Within SevenNet-0 (machine-learned potential), Sr3Zn4Si2 (space group C2/m) (+1.5% biaxial strain in the (001) plane) is found to have a strain energy of 2.138 meV atom⁻¹ and an avg. in-plane stress (+ = tension) of 0.902 GPa.
Ag2BaP2Sr (space group No. 164) was studied in DFT (PBEsol), where its volume per atom equals 23.8 Å³/atom.
F6NiTa (space group No. 123) (ordered P4/mmm structure with 33% unlike-atom pairs) was studied in HSE06 hybrid DFT (remark: doubtful: it includes the strain energy of another functional's geometry), where its energy difference ΔE with respect to the Fm-3m ordered configuration equals 207.1 meV atom⁻¹.
Within SevenNet-0 (machine-learned potential), F2I2Rb2Sr (space group No. 139) (cell parameters taken from Rb2CaF2I2) is found to have a B0 of 23 GPa.
Ge2Ni3Ti (space group No. 194) (-0.8% strain applied along the [0001] axis) was studied in DFT-LDA, where its calculated energy gap equals 0.00 eV.
Within r2SCAN meta-GGA, Zn3N2 (trizinc dinitride) (space group No. 139) is found to have a N(E) within ~0.2 eV of EF of 0.064 states/eV per atom.
Pb4SSe2Te (space group No. 65) was studied in HSE06 hybrid DFT, where its energy difference ΔE with respect to the P2/m ordered configuration equals -15.54 meV atom⁻¹.
Within AM05, Al4Ru5Ti (space group No. 123) (2.5 GPa) is found to have a N(E) within ~0.2 eV of EF of 0.753 states/eV per atom.